We ran ωB97M-V//r²SCAN+rVV10 on the reaction La* + F* + Hacac(g) → La(acac)* + HF(g) at a top La atom (originally bonded to 9 F) on LaF₃(0001) (1.33 nm^2 surface supercell) (remark: not checked against measurements) and found that its ΔE_rxn for the ligand-uptake step is -0.13 eV. We ran CCSD(T)//ωB97X-D3(BJ) on the gas-phase dissociative electron attachment e⁻ + SiCl(NMe2) → SiCl + NMe2⁻ (remark: not checked against measurements) and found that its thermodynamic threshold energy at 0 K is 3.58 eV. We ran optB88-vdW//rev-vdW-DF2 on AlH3Cl adsorbed on Al/Ni-terminated NiAl(110) (remark: the same calculation in rev-vdW-DF2 missed its lab check) and found that its formation energy referenced to solid Al and gas-phase HCl and H₂ is -2.44 eV. When an O atom (in C7H7O; bonded to C, and to Si of the surface) of reacted benzaldehyde (turned into C7H7O (with H from the slab, on Si)) on H-covered Si(100)-p(2×1) with all dimers doubly occupied (one H per dimer Si) (adsorbate coverage of 0.85 per nm²) is calculated with PBEsol ΔSCF on r²SCAN+rVV10 geometries (remark: not checked against measurements; other products may be lower), the core-level O 1s binding-energy shift (relative to O bonded to C in gaseous benzaldehyde) is -1.13 eV. We ran HSE06 on r²SCAN geometries on an O atom (bonded to 2 In and 2 Ga; 2.82 Å from the defect) at an O vacancy holding one H (charge +1; as H on metal; the missing O was bonded to 3 In; nearest metals In at 2.0 Å, In at 2.2 Å, In at 2.5 Å, Ga at 3.4 Å and In at 3.4 Å) in amorphous indium gallium oxide with an atomic In:Ga ratio of 1:1 (remark: such values missed their lab check; a learned potential made the glass) and found that its ¹⁷O quadrupolar coupling constant C_Q is 2.70 MHz. We ran PBE0-D3(BJ)/SMD//B3LYP-D4 on the aqueous-phase hydrolysis of the In-N linkage by water in the In(OH)₂(H₂O)-NH₂ cluster representing InN (hydrolyzed in pure water, 3 more waters included explicitly) (remark: this method missed its lab check; the change with temperature is unreliable; the metal has fewer neighbors than in many solids, so may react far more easily than its film; the metal may hold too few waters; ωB97M-V's barriers on metals are below measured ones) and found that its log10 of the Eyring rate constant per bond (s⁻¹) in pure water at 80 °C is 6.2 and its log10 of the Eyring rate constant per bond (s⁻¹) in pure water at 160 °C is 5.9. When MgPt₅P [#123] (after r2SCAN structural relaxation) is calculated with PBEsol + Boltzmann transport with a constant mean free path (remark: the same calculation in r2SCAN missed its lab check), the apparent carrier conc. n_Hall at 295 K (from magnitude of avg. RH) is 1.45 ×10²² cm⁻³ and the μH/λ at 295 K (mean free path λ in nm) is 2.87 cm2/V·s. We ran a mean-field microkinetic model on rev-vdW-DF2 (worse than guessing on published processes) on thermal atomic layer deposition of Rh on Rh(211) from Rh(CH₂CHCH₂)₃ and H₂, with Rh(CH₂CHCH₂)₃ dosed first (doses: 10 Pa for 2 s then 100 Pa for 10 s, with 5 s purges) (remark: this model missed its lab check; every site acts as a step edge in the model; the precursor already loosens a ligand as it lands; the model has no sink for the precursor's carbon, so any that stays limits growth; self-limited growth, with solid C favoured) and found that its net Rh growth per cycle at 200 °C is 1.1 atoms/nm². We ran rev-vdW-DF2 on a TiI surface species on C54-TiSi₂(131) with Si and Ti in the outermost layer (axis lengths a < b < c) and found that its shortest Ti–Si bond length between adsorbate and surface is 2.35 Å, its shortest bond from adsorbate Ti to surface Ti is 2.89 Å, its shortest I–Ti bond length between adsorbate and surface is 2.85 Å and its titanium–iodine bond length in the adsorbate is 2.82 Å. We ran r²SCAN+rVV10 on a polar o-phase (Pca21) Hf₀.₅Zr₀.₅O₂ (100) film with 6 layers of metal ions and vacuum on both sides (polar axis c, Hf and Zr in alternate planes, 1×2 cell, bare, doped with 1 Ge for Hf per 51 Å² cell, dopants in the second cation layer at the face with the lower vacuum level before doping) (remark: not checked against measurements) and found that its ΔE_sol(Ge) (rutile GeO₂ in, monoclinic HfO₂ out) is -0.067 eV per Ge and its change with doping in E_vac(high) − E_vac(low), with high and low denoting the faces as ranked before doping is -0.06 eV. When Li₂AgAl [#216] (after r2SCAN structural relaxation) is calculated with r²SCAN + SOC + Boltzmann transport with a constant relaxation time (remark: the same calculation in r2SCAN missed its lab check on Hall coefficients for a constant mean free path), the ordinary RH at 295 K (low-field limit, negative if electron-like) is 0.737 ×10⁻¹⁰ m³/C. When an O atom (neighbours Zn at 1.88 Å (which has 3 O), Zn at 1.96 Å (4 O), Zn at 2.03 Å (4 O), Zn at 2.08 Å (4 O); 2.53 Å from the defect) with the most spin in its sphere at interstitial H (charge 0; as H on metal; nearest metals Zn at 1.7 Å, Zn at 1.7 Å, Zn at 2.8 Å, Zn at 3.0 Å and Zn at 3.1 Å) in amorphous In-Ga-Zn oxide (In:Ga:Zn = 1:3:6) is calculated with DFT (r2SCAN) (remark: a learned potential made the glass; the structure isn't a minimum in HSE06; this form is never the stable one in HSE06), the isotropic hyperfine interaction constant of the ¹⁷O nucleus is -32.0 MHz, the ¹⁷O hyperfine principal value (smallest in magnitude) is 11.0 MHz, the intermediate-magnitude principal value of the ¹⁷O hyperfine tensor is 11.0 MHz and the principal ¹⁷O hyperfine coupling constant of largest magnitude is -119 MHz. We ran RPBE//rev-vdW-DF2 on the reaction Al(N(CH₃)₃)* → Al* + N(CH₃)₃* on Al/Ir-terminated IrAl(110) and found that its forward barrier Ea,fwd, referenced to the adsorbed reactant is 1.13 eV. We ran optB88-vdW on rev-vdW-DF2 geometries on an ordered monolayer of the carboxylic acid C12H24O3 (R-COOH → RCOO* + ½ H2, R = 11-hydroxyundecyl) on bare W(110) (3.54 molecules per nm², 1 per cell) (remark: not checked against measurements; noisy by about 0.05 eV) and found that its surface work function prior to functionalisation is 5.06 eV. We ran r²SCAN ΔSCF on r²SCAN+rVV10 geometries on a C atom (in C9H23HfN3; bonded to H, N and C) of the adsorbed product of the step O-Hf(NEtMe)3* + H → O-Hf(NEtMe)2(NMeCHMe)* + H2 (earlier: Hf(NEtMe)4 binds at O-H and loses NEtMe as HNEtMe) on (101) surface of α-cristobalite SiO₂ with a single-silanol density of 4.9 nm⁻² (adsorbate coverage of 0.61 per nm²) (remark: not checked against measurements; the product may have lower forms; about the mean of a spin-split line) and found that its EB(C 1s) − EB(C 1s of C bonded to 2 H, N and C in gas-phase Hf(NEtMe)4) is -0.95 eV, its initial-state part of the C 1s shift (relative to C bonded to 2 H, N and C in gaseous Hf(NEtMe)4) is 0.15 eV and its final-state (screening) part of the C 1s shift (relative to C bonded to 2 H, N and C in gaseous Hf(NEtMe)4) is -1.10 eV. We ran PBE0-D3(BJ)//ωB97X-D3(BJ) on the gas-phase ion-pair formation e⁻ + GaMe2(OAc) → GaMe(OAc)⁺ + CH3⁻ + e⁻ (remark: not checked against measurements) and found that its thermodynamic threshold energy at 0 K is 9.64 eV. We ran DFT (r2SCAN) on a Zn atom (bonded to 3 O and 1 H; to 4 O without the defect; 1.88 Å from the defect) at an O vacancy holding one H (charge +1; as H on metal; the missing O was bonded to 1 In and 3 Zn; nearest metals Zn at 1.9 Å, Zn at 2.0 Å, In at 2.0 Å, Zn at 2.8 Å and Zn at 3.3 Å) in amorphous InGaZnO₄ (a-InGaZnO₄) (remark: not checked against measurements; a learned potential made the glass; includes a lasting rearrangement of the glass; without the cell's charged background, about 0.2 eV higher per unit of positive charge; with the core hole its sign may differ) and found that its Zn 1s binding energy shift in the initial-state approximation, relative to the Zn mean in the pristine film is 0.60 eV and its initial-state Zn 1s core-level shift (CLS) from the same atom's binding energy in the pristine structure is 0.56 eV. When the dissociation of SiH₃Br* into SiH₂Br* and H* on Si-terminated hexagonal MoSi₂(101̄1) is calculated with harmonic transition-state theory on optB88-vdW//rev-vdW-DF2 (remark: the same calculation in rev-vdW-DF2 missed its lab check on barriers; the saddle is mainly another motion than the bond's breaking; further bonds break past the saddle), the log10 of the forward rate constant in s⁻¹ at 200 °C is 9.4, the log10 of the forward rate constant in s⁻¹ at 300 °C is 9.8, the log10 of the forward rate constant in s⁻¹ at 400 °C is 10.1, the log10 of the reverse reaction rate per site in s⁻¹ at unit coverages and 300 °C is 4.4 and the log10 γ at 300 °C, γ = reaction probability per gas-surface collision is -1.7. When the gas-phase reaction AsH2I → AsH2 + I is calculated with ωB97M-V//PBE0-D3(BJ), the reaction enthalpy for bond cleavage at 298 K is 187.9 kJ/mol, the G(products) − G(reactants) at 298 K and 1 bar is 153 kJ/mol, the G(products) − G(reactants) at 500 K and 1 bar is 129 kJ/mol and the G(products) − G(reactants) at 700 K and 1 bar is 105 kJ/mol. When gaseous MoBr4 is calculated with PBE0-D3(BJ)//ωB97X-D3(BJ) (remark: the singlet is spin-contaminated, so the true gap may be twice this), the E(singlet) − E(triplet) is 34.6 kJ/mol. We ran PBE0-D3(BJ)//ωB97X-D3(BJ) on the gas-phase dissociative electron attachment e⁻ + Nb(NtBu)(OH)3 → Nb(NtBu)(OH)2 + OH⁻ (remark: not checked against measurements) and found that its thermodynamic threshold energy at 0 K is 3.37 eV. When ZrO₂ in the antipolar Pbca structure with a cation-site Sn doping level of 37.5% (stress-free, Zr₂₀Sn₁₂O₆₄ SQS supercell, one configuration) is calculated with HSE06 on r²SCAN+rVV10 geometries (remark: not checked against measurements), the calculated bandgap (counting any defect levels) is 4.56 eV. We ran r²SCAN + SOC + Boltzmann transport with a constant mean free path on LaNiC₂ [#38] (structure optimized with r2SCAN, axes chosen so that c > b > a) (remark: the same calculation in r2SCAN missed its lab check; a component's sign depends on the scattering that is assumed; so anisotropic that a polycrystal's value can lie far from the mean) and found that its ordinary low-field Hall coefficient RH for B ∥ a at 295 K (negative for electrons) is 4.13 ×10⁻¹⁰ m³/C, its ordinary Hall effect (OHE) coefficient in a weak b-axis magnetic field at 295 K (negative for electrons) is -1.67 ×10⁻¹⁰ m³/C, its ordinary part of the weak-field Hall coefficient at 295 K for H//c (RH < 0 if electron-like) is -1.04 ×10⁻¹⁰ m³/C and its direction-averaged ordinary low-field Hall coefficient RH at 295 K (negative for electrons) is 0.472 ×10⁻¹⁰ m³/C. When H_i in a-In-Ga-O (In:Ga = 1:5) (q = -1, O–H group with O–Ga = 1.97 Å, O–In = 2.21, 2.63 Å, H···O = 1.61 Å to the next O) is calculated with DFT (r2SCAN) (remark: a learned potential made the glass; this method's wavenumbers just missed their lab check), the harmonic O–H bond-stretching wavenumber is 3146 cm-1, the O–H bond length is 0.992 Å and the Bader charge of H is 0.61 e.